First-principles data

We ran HSE06 on r2SCAN geometries on a Zn atom (bonded to 3 O; to 4 O without the defect; 2.18 Å from the defect) at an O vacancy holding two H (charge +2; as one H on metal and a hydroxyl; the missing O was bonded to 2 In, 1 Ga and 1 Zn; nearest metals Ga at 1.7 Å, Zn at 2.2 Å, In at 2.3 Å, In at 2.3 Å and In at 3.7 Å) in amorphous InGaZnO4 (cooled at 270 K/ps) (remark: such values missed their lab check; a learned potential made the glass) and found that its ⁶⁷Zn C_Q is 47.2 MHz. We ran hybrid DFT (HSE06) on P at the O position in quartz (SiO₂) in P3₂21 (net spin 0 μB at charge +5 and 1 μB at charge +4) (remark: it has rearranged away from the named sites; an unsure charge correction; such values missed their lab check) and found that its relaxation energy in charge state +5, from the equilibrium geometry of charge state +4 is 1.77 eV and its relaxation energy in charge state +4, from the equilibrium geometry of charge state +5 is 2.95 eV.